Calculated properties

When a surface O atom (bonded to 3 Zr, and to Al of the adsorbate; 0.9 Å below the adsorbate-free surface's top heavy atom) beside the adsorbed product of the step O-H* + AlMe2Cl → O-AlMeCl* + CH4 on monoclinic ZrO2(-111) hydroxylated to 4.5 bridged OH groups/nm² (adsorption density 0.75 nm⁻²) is calculated with r2SCAN+rVV10 (remark: the product may have lower forms), the shortest O-Zr bond distance is 2.19 Å, the length of the longest oxygen–zirconium bond is 2.43 Å and the interatomic distance of the O-Al bond (substrate to adsorbate) is 1.81 Å.